| compound | space group | case | functional | remark | result |
|---|---|---|---|---|---|
| Y₃PdAl₃Si₂ (10-10) surface | P-62m | thickness t = 17.8 Å | mBEEF | - | computed band gap 0.00 eV |
| SrVO3 | P21/m | (010) surface, 4.0 Å film | LDA | - | magnetic moment per atom 0.20 Bohr magnetons per atom |
| johachidolite (CaAlB₃O₇) | - | Cd-on-Al substitution, 1 in every 4 substituted | GGA-PBEsol | - | total spin moment m_s of the cell 1 μB; largest single-site spin moment (m_max) 0.182 μB |
| HfCo₂B₂ (100) surface | I4/mmm | thickness t = 3.4 Å | LDA | - | density of states within about 0.2 eV of the Fermi energy 1.055 states/eV per atom |
| RuSnSe (100) surface | P2₁/c | thickness t = 11.8 Å | HSE | - | ionization energy 3.95 eV |
| ordered HgS₀.₅Te₀.₅ (110) surface | I-42d | thickness t = 6.6 Å | N12-SX | - | computed band gap 1.50 eV |
| ordered Cd₀.₅Zn₀.₅O | P-4m2 | Al-on-Zn substitution, 1 in every 8 substituted | HSE | doubtful: it includes the strain energy of another functional's geometry | energy of substitution -3.60 eV |
| Ru₃CuAl₆ | C2 | Mn-on-Cu substitution, 1 in every 4 substituted | GGA-PBEsol | - | density of states within about 0.4 eV of the Fermi energy 0.375 states/eV per atom |
| Hf₂ZrS₃Se₃ | P31m | - | mTASK | - | CBM effective mass 0.61 m_0 |
| Sc₅PSe₄ (100) surface | I4/m | thickness t = 8.5 Å | HSE | doubtful: it includes the strain energy of another functional's geometry | specific surface energy 0.89 J/m² |
| Ti₂TaZn | P4/mmm | - | GGA-PBEsol | - | volume 16.0 Å3/atom |
| Mg₂VO₄ | Fd-3m | Cr-on-vanadium substitution, 1 in every 4 substituted | GGA-PBEsol | - | unit-cell parameter a 8.319 Å; ⟨d_NN⟩ (dopant site, 4-fold coordination) 1.810 Å; atomic volume change ΔΩ/Ω_0 -0.295 % |
| stannite Cu₂HgSiTe₄ | - | Bi-on-Te substitution, 1 in every 16 substituted | PET-OMat-S (machine-learned potential) | - | energy of substitution 0.99 eV |
| AgNbSe₃ (100) surface | Cmcm | thickness t = 5.2 Å | HSE | - | density of states within about 0.2 eV of the Fermi energy 0.385 states/eV per atom |
| CeRuSn (001) surface | C2/m | thickness t = 4.8 Å | GGA-PBEsol | doubtful: the average over energy may be far from the value at the Fermi level itself, and can even change the other way | density of states within about 0.2 eV of the Fermi energy 1.188 states/eV per atom |
| V₂W₂CN₃ | Fmm2 | neutral vanadium vacancy, supercell of 24 atoms | PBEsol+DMFT | - | maximum long-time d-shell magnetic moment in the paramagnetic phase 0.417 μB; largest instantaneous d-shell magnetic moment 1.751 μB |
| Hf2VCN2 | P3m1 | (11-20) surface, 6.3 Å film | HSE | - | computed band gap 0.00 eV |
| SnGe5Si8 | Cm | neutral Ge vacancy (next to 1 Ge, 1 Si and 2 Sn), 42-atom cell, from the pure elements | HSE | doubtful: it includes the strain energy of another functional's geometry | formation energy E_f 2.16 eV |
| ordered Sr₀.₅Ca₀.₅Al₂O₄ | Imm2 | F-on-O substitution (site 1 of 3), 1 in every 24 substituted | GGA-PBEsol | - | energy of substitution 2.16 eV |
| TaWNb2Co6Al6 | I4mm | - | PET-OMat-S (machine-learned potential) | - | arithmetic mean of the Voigt and Reuss shear moduli 62.13 GPa; E_Hill 164.4 GPa; highest Γ-point phonon frequency of the simulation cell 373.2 cm-1; ΔH_mix relative to TaNbCo₃Al₃ (P4mm) and WNbCo₃Al₃ (P4mm) 1.434 meV per atom; isotropic Poisson ratio (VRH) 0.323; isotropic aggregate V_P 5.478 km/s |
| Cs6Tl3Ti3Br16Cl2 | I4mm | far pair | r2SCAN+rVV10 | - | total spin moment m_s of the cell 3 μB; largest single-site spin moment (m_max) 0.906 μB |
| Cu₄Pd₃In₃Sn₂ | Cm | - | GGA-PBEsol | - | density of states within about 0.4 eV of the Fermi energy 0.390 states/eV per atom |
| Pd₅AuAg₂ | Pbam | neutral antisite Au on the Pd sublattice (site 1 of 3), 32-atom simulation cell, with respect to the elemental phases | HSE | doubtful: it includes the strain energy of another functional's geometry | formation energy E_f -0.07 eV |
| ScGe | C2/c | As substituting for Ge, 1 in 14 | r²SCAN | - | unit-cell parameter a 3.979 Å; cell length b 10.11 Å; c 3.792 Å; ⟨d_NN⟩ (dopant site, 9-fold coordination) 2.825 Å; atomic volume change ΔΩ/Ω_0 0.054 % |